Task: estimate the PBE result for the (001) surface of rutile GeO2 (P42/mnm) (7.3 Å film).
Answer: electron affinity 6.60 eV

Task: estimate the r²SCAN result for rhombohedral BeGeAs2(11-20) (R3m) (3.8 Å film).
Answer: electron affinity 4.44 eV

Task: estimate the PBE result for wurtzite indium nitride(11-20) (P6_3mc) (9.0 Å film).
Answer: electron affinity 4.95 eV
Experiment gives InN (P63mc) an electron affinity of 5.8 eV (approximate value).

Task: estimate the PBEsol result for a 2D sheet of WMoSe4.
Answer: electron affinity 5.03 eV